DFT results

Within r2SCAN+rVV10, CaSnSb (P4/nmm) is found to have a volume-normalized absorption cross section of a small nanosphere in water (400–700 nm) of 19 μm²/μm³ and a volume-normalized absorption cross section of a small nanosphere in water (700–1350 nm) of 6.8 μm²/μm³.